* Hg2CdTe3 [P3m1]: DFT (PBEsol) (remark: doubtful: the k-mesh, or the interpolation on it, may be too coarse) shear modulus (VRH average) 11.70 GPa, isotropic Young's modulus in the Voigt–Reuss–Hill (VRH) scheme 32.11 GPa, elastic modulus C11 61.33 GPa, elastic modulus C12 35.29 GPa, elastic modulus C13 29.30 GPa, elastic modulus C33 66.18 GPa
* CsCl-type LiAu [Pm-3m]: RPBE atomic volume 16.0 Å^3/atom